crystal & symmetry & system & functional & remark & result \\
\hline
monoclinic ZrO$_2$ & P2$_1$/c & zirconium vacancy, charge -1, spin 1/2, about C1 symmetry, nucleus: O with 1 O at 1.31 Å and 1 Zr at 2.75 Å, part of the defect and with the most spin & DD-PBE0 on HSE06 geometries & the state is in doubt & isotropic ¹⁷O HFCC -45.5 MHz; oxygen-17 anisotropic hyperfine constant b, defined by A∥ = a + 2b -107 MHz; C$_Q$(¹⁷O) 17.7 MHz; integrated spin magnetization in the atom's Voronoi volume 0.626 electrons \\
alpha-quartz SiO$_2$ & - & yttrium substitutional on silicon, charge +1, spin 1, about C1 symmetry, nucleus: O with 1 Si at 1.66 Å, with the most spin & DFT-HSE06 & a lower, rearranged state exists & isotropic ¹⁷O HFCC -26.3 MHz; oxygen-17 anisotropic hyperfine constant b, defined by A∥ = a + 2b -66.6 MHz; C$_Q$(¹⁷O) -15.2 MHz; electric field gradient asymmetry parameter 0.53; integrated spin magnetization in the atom's Voronoi volume 0.935 electrons; atomic s spin population ρ$_s$ (PAW sphere) 0.013 electrons \\
ZrHfO$_4$ & Pc & lanthanum substitutional on zirconium, polar orthorhombic phase, Hf and Zr in alternate (001) planes, charge +2, spin 3/2, about C1 symmetry, nucleus: O with 1 Hf at 2.09 Å, 1 O at 2.09 Å, 1 Zr at 2.14 Å and 1 La at 2.32 Å, 5.2 Å from the atom with the most spin & r2SCAN on HSE06 geometries & a lower, rearranged state exists; the ground state is unsure; the defect's images may have set the spin's place; in a test radical the isotropic part was over 25% off the all-electron value & isotropic ¹⁷O HFCC -27.4 MHz; oxygen-17 anisotropic hyperfine constant b, defined by A∥ = a + 2b -27.1 MHz \\
m-HfO$_2$ & - & iron interstitial, charge 0, spin 1, about C1 symmetry, nucleus: O with 3 Hf at 2.06 to 2.18 Å, 2.52 Å from the atom with the most spin & DFT-HSE06 & - & isotropic ¹⁷O HFCC -10.8 MHz; oxygen-17 anisotropic hyperfine constant b, defined by A∥ = a + 2b -2.50 MHz; C$_Q$(¹⁷O) 1.68 MHz; electric field gradient asymmetry parameter 0.48; integrated spin magnetization in the atom's Voronoi volume 0.019 electrons; atomic s spin population ρ$_s$ (PAW sphere) 0.002 electrons \\
argutite (GeO$_2$) & - & aluminum substitutional on germanium, charge 0, spin 1/2, about Cs symmetry, nucleus: O with 2 Ge at 1.85 to 1.87 Å and 1 Al at 1.91 Å, 2.66 Å from the atom with the most spin, mean of 2 alike & r2SCAN on HSE06 geometries & in a test radical the isotropic part was over 25% off the all-electron value & isotropic ¹⁷O HFCC -6.64 MHz; oxygen-17 anisotropic hyperfine constant b, defined by A∥ = a + 2b -8.18 MHz \\
alpha-Al$_2$O$_3$ & R-3c & fluorine–vacancy defect pair ($\mathrm{F_{O}}$–$\mathrm{V_{Al}}$), charge 0, spin 1, about C1 symmetry, nucleus: O with 3 Al at 1.87 to 1.94 Å, with the most spin, mean of 2 alike & r2SCAN on HSE06 geometries & in a test radical the isotropic part was over 25% off the all-electron value & isotropic ¹⁷O HFCC -45.2 MHz; oxygen-17 anisotropic hyperfine constant b, defined by A∥ = a + 2b -55.4 MHz \\
rutile SnO$_2$ & P4$_2$/mnm & oxygen vacancy, charge +1, spin 1/2, about C2v symmetry, nucleus: O with 3 Sn at 2.05 to 2.12 Å, 2.05 Å from the atom with the most spin & PBEsol on HSE06 geometries & - & isotropic ¹⁷O HFCC -95.7 MHz; oxygen-17 anisotropic hyperfine constant b, defined by A∥ = a + 2b -8.31 MHz; C$_Q$(¹⁷O) 7.78 MHz; integrated spin magnetization in the atom's Voronoi volume 0.070 electrons \\
rutile TiO2 & P42/mnm & vacancy of O next to a vacancy of Ti, charge -1, spin 1/2, about C1 symmetry, nucleus: O with 3 Ti at 1.95 to 1.98 Å, 2.45 Å from the atom with the most spin & DFT-HSE06 & this charge is never the stable one & isotropic ¹⁷O HFCC -23.1 MHz; oxygen-17 anisotropic hyperfine constant b, defined by A∥ = a + 2b -17.7 MHz; C$_Q$(¹⁷O) 1.65 MHz; electric field gradient asymmetry parameter 0.73; integrated spin magnetization in the atom's Voronoi volume 0.103 electrons; atomic s spin population ρ$_s$ (PAW sphere) 0.004 electrons \\
ZnGaInO$_4$ & P2/m & chromium substitutional on gallium, Ga and Zn ordered in rows, charge +2, spin 1/2, about Cs symmetry, nucleus: O with 1 Cr at 1.76 Å, 1 Ga at 2.02 Å and 1 Zn at 2.12 Å, 1.76 Å from the atom with the most spin, mean of 2 alike & DD-PBE0 on HSE06 geometries & - & isotropic ¹⁷O HFCC -2.75 MHz; oxygen-17 anisotropic hyperfine constant b, defined by A∥ = a + 2b -11.3 MHz; C$_Q$(¹⁷O) 5.92 MHz; integrated spin magnetization in the atom's Voronoi volume 0.025 electrons \\
cubic In$_2$O$_3$ & - & magnesium–vacancy defect pair ($\mathrm{Mg_{In}}$–$\mathrm{V_{O}}$), charge +2, spin 1/2, on the In site with 6 O at a mean 2.19 Å, about C1 symmetry, nucleus: O with 1 Mg at 2.03 Å and 2 In at 2.26 to 2.27 Å, with the most spin & DD-PBE0 on HSE06 geometries & - & isotropic ¹⁷O HFCC -51.2 MHz; oxygen-17 anisotropic hyperfine constant b, defined by A∥ = a + 2b -95.6 MHz; C$_Q$(¹⁷O) -10.3 MHz; integrated spin magnetization in the atom's Voronoi volume 0.625 electrons \\
hafnon (HfSiO$_4$) & - & silicon vacancy, charge +1, spin 3/2, about Cs symmetry, nucleus: O with 1 Si at 1.63 Å and 2 Hf at 2.15 to 2.31 Å, 2.19 Å from the atom with the most spin & DFT-HSE06 & this charge is never the stable one; a lower, rearranged state exists; the state is in doubt; the ground state is unsure & isotropic ¹⁷O HFCC -27.9 MHz; oxygen-17 anisotropic hyperfine constant b, defined by A∥ = a + 2b -5.55 MHz; integrated spin magnetization in the atom's Voronoi volume 0.099 electrons; atomic s spin population ρ$_s$ (PAW sphere) 0.010 electrons; PAW-sphere p spin population of the atom 0.083 electrons \\
beta-Ga2O3 & C2/m & Mg on Ga's site, charge +1, spin 1, on the Ga site with 6 O at a mean 2.00 Å, about C1 symmetry, nucleus: O with 2 Ga at 1.90 Å and 1 Mg at 2.07 Å, 3.0 Å from the atom with the most spin & r2SCAN on HSE06 geometries & in a test radical the isotropic part was over 25% off the all-electron value & isotropic ¹⁷O HFCC -43.8 MHz; oxygen-17 anisotropic hyperfine constant b, defined by A∥ = a + 2b -40.0 MHz \\